First-principles data

CuIn2O4 [P4/ncc] (on the lattice of Bi2CuO4) was studied in PBEsol+DMFT, where its largest lasting moment of a d shell in the paramagnet equals 0.832 μB and its largest instantaneous moment of a d shell equals 0.938 μB.

Pt2S6V [C2/m] was studied in PBEsol+DMFT, where its largest lasting moment of a d shell in the paramagnet equals 1.087 μB, its largest instantaneous moment of a d shell equals 1.923 μB and its mass enhancement of the quasiparticles equals 1.977.

Al7Ru [P4/mmm] was studied in PBEsol+DMFT, where its largest lasting moment of a d shell in the paramagnet equals 0.078 μB, its largest instantaneous moment of a d shell equals 1.397 μB and its mass enhancement of the quasiparticles equals 1.040.

ScTi3 [P63/mmc] was studied in PBEsol+DMFT, where its largest lasting moment of a d shell in the paramagnet equals 0.159 μB, its largest instantaneous moment of a d shell equals 1.690 μB and its mass enhancement of the quasiparticles equals 1.203.

Within PBEsol+DMFT, Mn8N [Fm-3m] is found to have a largest lasting moment of a d shell in the paramagnet of 3.778 μB and a largest instantaneous moment of a d shell of 3.882 μB.

KMnSe2 [I-4m2] (on the lattice of KMnTe2) was studied in PBEsol+DMFT, where its largest lasting moment of a d shell in the paramagnet equals 3.840 μB and its largest instantaneous moment of a d shell equals 3.986 μB.

Within PBEsol+DMFT, Cu2FePd [P4mm] is found to have a largest lasting moment of a d shell in the paramagnet of 2.610 μB and a largest instantaneous moment of a d shell of 2.786 μB.

Within PBEsol+DMFT, MoWO5 [I4mm] is found to have a largest lasting moment of a d shell in the paramagnet of 0.336 μB, a largest instantaneous moment of a d shell of 1.665 μB and a mass enhancement of the quasiparticles of 1.246.

ordered VS0.5Se0.5Te [R3m] (on the lattice of Zr2SSeTe2) was studied in PBEsol+DMFT, where its largest lasting moment of a d shell in the paramagnet equals 1.004 μB, its largest instantaneous moment of a d shell equals 2.092 μB and its mass enhancement of the quasiparticles equals 1.966.

Within PBEsol+DMFT, BiBr6Rh [C2] is found to have a largest lasting moment of a d shell in the paramagnet of 0.017 μB and a largest instantaneous moment of a d shell of 1.122 μB.

Within PBEsol+DMFT, Ti3TaN [Pm-3m] (on the lattice of Hf3TaN) is found to have a largest lasting moment of a d shell in the paramagnet of 0.105 μB, a largest instantaneous moment of a d shell of 1.573 μB and a mass enhancement of the quasiparticles of 1.163.

Within PBEsol+DMFT, CoSi [Immm] is found to have a largest lasting moment of a d shell in the paramagnet of 0.142 μB, a largest instantaneous moment of a d shell of 1.327 μB and a mass enhancement of the quasiparticles of 1.317.